DFT results

- wurtzite cadmium selenide in P6_3mc, (10-10) surface plane, 11.1 Å film: HSEsol ionization potential (IP) 6.2 eV [lab value: CdSe (wurtzite, P63mc): ionisation energy = 6.62 eV (photothreshold)]
- ilmenite-type lithium niobate in R-3, (0001) surface plane, 9.4 Å film: DFT-PBE ionization potential (IP) 6.9 eV
- GaPO4 (gallium phosphate) in C222_1, (110) surface plane, 9.9 Å film: PBE+D3 ionization potential (IP) 8.1 eV
- MgCdS2 in P3m1, (11-20) surface plane, 10.2 Å film: r2SCAN+rVV10 ionization potential (IP) 6.5 eV
- chalcopyrite cadmium tin arsenide, (110) surface plane, 6.5 Å film: DFT-HSE06 ionization potential (IP) 5.3 eV
- AlN in F-43m, (110) surface, 6.2 Å film: DFT-r2SCAN ionization potential (IP) 5.9 eV [lab value: AlN (P63mc): ionisation energy = 9.5 eV (air-exposed epitaxial film, unchanged after sputter and anneal, synchrotron ARUPS)]
- 4H-silicon carbide, (10-10) surface plane, 8.0 Å film, hydrogen-capped: RPBE ionization potential (IP) 5.0 eV
- InAlPAs in R3m, (11-20) surface, 8.1 Å film: HSE06@PBE ionization potential (IP) 5.7 eV
- Cd2SeTe in P3m1, (11-20) surface, 8.9 Å film: DFT-r2SCAN ionization potential (IP) 5.8 eV
- stishovite (silica) in P4_2/mnm, (001) surface plane, 6.7 Å film: DFT (LDA) ionization potential (IP) 7.0 eV [lab value: SiO2 (amorphous): ionisation energy = 9.4 eV]
- MgSn3O4 in I4mm, isolated sheet, 2 layers: HSE06@PBE (remark: doubtful) ionization potential (IP) 4.7 eV
- In3AlGa2S3Se3, sheet: DFT-r2SCAN (remark: doubtful) ionization potential (IP) 6.0 eV
- Li2Bi2Se3S in Imm2, (100) surface plane, 5.6 Å film: DFT (LDA) ionization potential (IP) 5.1 eV
- GaAlNAs in R3m, (11-20) surface, 3.5 Å film: revPBE ionization potential (IP) 5.2 eV
- γ-copper(I) chloride, (110) surface plane, 13.4 Å film: PBE+D3(BJ) (remark: doubtful: the cells may differ in a second way, such as a distortion that only some of them made, so their differences needn't come from the stated change) ionization potential (IP) 5.0 eV
- K2ClBr in P4/mmm, (110) surface plane, 9.8 Å film: HSE06@PBE ionization potential (IP) 7.0 eV